Calculated properties

At the r2SCAN+rVV10 level, Hf<sub>3</sub>Ba<sub>3</sub>Ge<sub>2</sub>S<sub>11</sub> (P-1) shows a net magnetic moment of 0.00 μB per atom. According to DFT (r2SCAN), AgSeS (P2/m) has a net magnetic moment of 0.00 μB per atom.